DFT results

| crystal | symmetry | functional | volume [Å³/atom] |
|---|---|---|---|
| SnCl4 | P-43m | rev-vdW-DF2 | 30.5 |
| ordered Mg1.5Hg0.5Pt | P4/mmm, No. 123 | r²SCAN | 17.1 |